Simulation summary

* monoclinic Au3Cu6Ge (P2_1/m, monoclinic): DFT (r2SCAN) distance between the nearest copper and germanium atoms 2.52 Å, nearest-neighbour Cu–Cu distance 2.53 Å, distance between the nearest copper and gold atoms 2.61 Å
* monoclinic MnCdH2F8 (C2/m, monoclinic): r2SCAN+U+rVV10 distance between the nearest hydrogen and fluorine atoms 0.99 Å, distance between the nearest manganese and fluorine atoms 1.80 Å, distance between the nearest cadmium and fluorine atoms 2.23 Å
* monoclinic AcLaRb2Se4 (P2/m, monoclinic): r2SCAN+rVV10 distance between the nearest lanthanum and selenium atoms 3.04 Å, distance between the nearest actinium and selenium atoms 3.11 Å, distance between the nearest rubidium and selenium atoms 3.45 Å
* tetragonal Al2Ni5Zr (I4/mmm, tetragonal): DFT (r2SCAN) distance between the nearest nickel and aluminum atoms 2.44 Å, nearest-neighbour Ni–Ni distance 2.64 Å, distance between the nearest zirconium and nickel atoms 2.64 Å
* CuSeO3 (Pbca): r2SCAN+U distance between the nearest selenium and oxygen atoms 1.69 Å, distance between the nearest copper and oxygen atoms 1.97 Å
* orthorhombic FeZr2Sc (Immm, orthorhombic): DFT (r2SCAN) distance between the nearest zirconium and iron atoms 2.60 Å, distance between the nearest scandium and iron atoms 2.96 Å
* monoclinic NH4SbCl6 (C2/c, monoclinic): r2SCAN+rVV10 distance between the nearest nitrogen and hydrogen atoms 1.02 Å, distance between the nearest antimony and chlorine atoms 2.38 Å, distance between the nearest hydrogen and chlorine atoms 2.39 Å
* cubic Pu3Br3Cl4 (I-43d, cubic): r2SCAN+rVV10 distance between the nearest plutonium and chlorine atoms 2.87 Å, distance between the nearest plutonium and bromine atoms 3.15 Å